Calculated properties

crystal & system & functional & remark & shortest adsorbate–surface S–Ir distance [Å] \\
\hline
CH3CH2SH on pristine IrO$_{2}$(110) & coverage 0.83 per nm², intact & vdW-DF2 & the thin slab distorts; at best metastable, as a reacted form is lower in r2SCAN+rVV10 & 2.40 \\